Computed values

Silver substituting for magnesium in SrMg2PtGe in I4mm (substitution level 1/10) was studied in optPBE-vdW, where its density of states within about 0.4 eV of the Fermi level equals 0.470 states/eV per atom.
A neutral vacancy on the nickel sublattice (site 1 of 4) in Sc3Ni8In in P3m1 (36-atom simulation cell, with respect to the elemental phases) was studied in r²SCAN+rVV10, where its defect formation energy equals 1.99 eV.
Within DFT-PBEsol, Rh2Pt3 (110) in I4/mmm (7.7 Å thick) is found to have a work function of 5.55 eV.
Within HISS, Y2ScAg (110) in P4/mmm (7.4 Å thick) is found to have a work function of 2.96 eV.
CoPt2 (001) in Cmcm (7.6 Å thick) was studied in DFT-PBEsol, where its mean distance to the nearest neighbour equals 2.573 Å, its distance between the film's outermost nuclei equals 5.718 Å and its shortest distance between two atoms equals 2.478 Å.
Neutral cadmium on the magnesium site (site 1 of 3) in Mg3CdZn3O7 in Cm (28-atom supercell) was studied in DFT-HSE06, where its calculated widest gap near the Fermi level equals 2.642 eV and its calculated gap between filled and empty levels equals 2.642 eV.
Within DFT-PBEsol, a neutral La vacancy (site 1 of 2) in La6Rh2CoAu in R3 (30-atom cell) is found to have a density of states within about 0.4 eV of the Fermi level of 0.835 states/eV per atom.
Within DFT-HSE06, HfPd4In3 in I4/mmm (remark: doubtful: the k-mesh, or the interpolation on it, may be too coarse) is found to have a density of states within about 0.4 eV of the Fermi level of 0.252 states/eV per atom.